Calculated properties

DFT-r2SCAN gives RbK2NaBr4 (P2/m, no. 10) ((001)-plane biaxial strain: +3%, cell clamped out of plane) a calculated smallest direct gap of 4.638 eV.

DFT-PBEsol predicts that AuSnBi (F-43m, no. 216) has a lowest optical phonon at the zone centre (negative if imaginary) of 88.14 cm⁻¹.